Calculated properties

ordered CuS$_{0.5}$Te$_{0.5}$ (R3m) by PBEsol (remark: without LO-TO splitting) → highest zone-center phonon 340 cm⁻¹